DFT (r2SCAN) run on GaAcN [R-3m], neutral N vacancy (V_N) finished: M_tot(with vacancy) − M_tot(pristine) = 0.00 μB